First-principles data

compound	symmetry	method	remark	excess enthalpy over a mechanical mixture of P4mm Au2CuSn and P4mm Au2CoSn [meV per atom]
Au-Co-Cu-Sn compound Au4CoCuSn2	I4mm, #107	SevenNet-l3i5 (machine-learned potential)	doubtful: the cell and its end members may not have kept one structure	1.068